isolated neutral Ne–La diatomic system, pair energy minus the sum of the isolated-atom energies, lowest state found by scalar-relativistic MP2 (remark: not checked against measurements; less sure, as one determinant describes the pair poorly) → interaction energy at a separation of 1.3 Å 28.03 eV
an isolated pair of neutral Y and Te atoms, lowest electronic state found, relative to the separate atoms by scalar-relativistic MP2 (remark: not checked against measurements) → interaction energy at a separation of 0.4 Å 5548.9 eV, interaction energy at a separation of 0.45 Å 3957.9 eV, interaction energy at a separation of 0.5 Å 2930.7 eV, interaction energy at a separation of 0.6 Å 1703.2 eV, interaction energy at a separation of 0.7 Å 1012.9 eV, interaction energy at a separation of 0.8 Å 609.2 eV
isolated neutral Ge–Ag diatomic system, pair energy minus the sum of the isolated-atom energies, lowest state found by scalar-relativistic CCSD(T) (remark: not checked against measurements) → interaction energy at a separation of 1.4 Å 24.96 eV, interaction energy at a separation of 1.5 Å 15.19 eV, interaction energy at a separation of 1.6 Å 8.899 eV, interaction energy at a separation of 1.8 Å 2.259 eV, interaction energy at a separation of 2 Å -0.458 eV, interaction energy at a separation of 2.2 Å -1.471 eV
isolated neutral Cu–Br diatomic system, pair energy minus the sum of the isolated-atom energies, lowest state found by scalar-relativistic CCSD(T) (remark: not checked against measurements) → interaction energy at a separation of 1.3 Å 21.95 eV, interaction energy at a separation of 1.4 Å 12.41 eV, interaction energy at a separation of 1.5 Å 6.242 eV, interaction energy at a separation of 1.6 Å 2.277 eV, interaction energy at a separation of 1.8 Å -1.768 eV, interaction energy at a separation of 2 Å -3.140 eV
an isolated pair of neutral In and Ta atoms, lowest electronic state found, relative to the separate atoms by scalar-relativistic Hartree-Fock (remark: not checked against measurements) → interaction energy at a separation of 0.9 Å 431.5 eV, interaction energy at a separation of 1 Å 271.7 eV
isolated neutral Co–Zn diatomic system, pair energy minus the sum of the isolated-atom energies, lowest state found by scalar-relativistic r2SCAN (remark: not checked against measurements) → interaction energy at a separation of 0.6 Å 664.7 eV, interaction energy at a separation of 0.7 Å 389.3 eV, interaction energy at a separation of 0.8 Å 237.2 eV
isolated neutral Ti–Pd diatomic system, pair energy minus the sum of the isolated-atom energies, lowest state found by scalar-relativistic CCSD(T) (remark: not checked against measurements) → interaction energy at a separation of 1.3 Å 24.86 eV, interaction energy at a separation of 1.4 Å 13.98 eV, interaction energy at a separation of 1.5 Å 7.259 eV, interaction energy at a separation of 1.6 Å 3.173 eV, interaction energy at a separation of 1.8 Å -0.684 eV
isolated neutral He–Kr diatomic system, pair energy minus the sum of the isolated-atom energies, lowest state found by scalar-relativistic r2SCAN (remark: this method missed its lab check on noble gases' repulsion below 80 eV) → interaction energy at a separation of 0.7 Å 73.15 eV, interaction energy at a separation of 0.8 Å 48.85 eV, interaction energy at a separation of 0.9 Å 34.70 eV, interaction energy at a separation of 1 Å 25.53 eV, interaction energy at a separation of 1.1 Å 18.81 eV, interaction energy at a separation of 1.2 Å 13.89 eV